[PBEsol] CaZrN2 (space group P4/mmm), P2/m-type order, 67% pairs of dissimilar atoms: computed energy band gap = 0.00 eV
[r2SCAN] Zn7S3Se4 (space group Imm2), -1% biaxial strain in the (001) plane: unit-cell edge length a = 3.883 Å, lattice parameter b = 27.23 Å, length of lattice vector c = 5.598 Å, ρ = 4.880 g/cm³, mean NN distance = 2.374 Å, shortest Se–X distance (X in the first shell) = 2.422 Å
[HSE06] MgAgZn2Se4 (space group Ama2): volume = 24.7 Å³/atom
[LDA] Sn4S2OSe3Te2 (space group Pm), +1.6% biaxial strain in the (001) plane: density of states N(E) averaged over approximately E_F ± 0.4 eV = 0.239 states/eV per atom